DFT results

formula  space group  case  functional  remark  ΔE_f [eV]
cubic Laves phase MgCu2  -  Vac_{Cu}^0 defect, 24-atom simulation cell, Cu-rich chemical potentials  PBE  -  1.09
Mg5Cd2O7  C2/m  neutral O vacancy (site 3 of 4), 42-atom cell, from the pure elements  r²SCAN  -  5.77
TiPtSe4  P-3m1  neutral Se vacancy (site 1 of 4), 36-atom cell, from the pure elements  PET-OMAD-S (machine-learned potential)  doubtful: it includes the strain energy of another functional's geometry  2.03
SrSe2  I4/mcm  Vac_{Se}^0 defect, 24-atom simulation cell, Se-rich chemical potentials  LDA  -  0.97
CsBaSb4  Pm  neutral B interstitial, 36-atom cell, from the pure elements  PBE  -  2.11
ScAlSb2  R3m  neutral Sc-on-Al antisite, 28-atom cell, from the pure elements  PBE  -  -0.60
Pb2AlNbO6  Pm  H_{i}^0 defect, 30-atom host supercell, chemical potentials taken from the elemental phases  LDA  doubtful: it includes the strain energy of another functional's geometry  0.73
Zn4Te3S  P-43m  neutral S interstitial, 32-atom cell, from the pure elements  PET-OMat-S (machine-learned potential)  -  0.93